Calculated properties

Compound & System & Theory & Remark & Shift of the top interface's electron barrier from the unmodified interface's [eV] \\
\hline
capacitor at V = 0 (film: wurtzite Al$_{0.67}$Sc$_{0.33}$N (0001), both electrodes: TiN (111) with Ti termination) & 8 cation planes thick, ordered alloy with zigzag chains of the minority cation, rock-salt TiN strained to the film, abrupt single-domain model, Pt replacing the metal in the electrode's first plane at the top interface, P pointing toward the top interface & r2SCAN+rVV10 & not checked against measurements; the electrode is strained by up to 5.6%; an electrode reconstructed & 0.55 \\